DFT results

formula & method & result \\
\hline
CH$_3$NCH on Al-terminated ZrAl$_3$(110) with the ZrAl₃-type (D0₂₃) structure & rev-vdW-DF2 & closest C(ads)–Al(surf) contact 2.00 Å; closest N(ads)–Al(surf) contact 1.95 Å; longest C–H bond in the adsorbed species 1.11 Å; longest C–N bond in the adsorbed species 1.46 Å \\
CH$_2$C(CH$_2$)NH$_2$/NiAl(100) (Al-terminated) & rev-vdW-DF2 & closest C(ads)–Al(surf) contact 2.11 Å; r(C–C) within the adsorbate 1.44 Å; intra-adsorbate C–N bond length 1.34 Å \\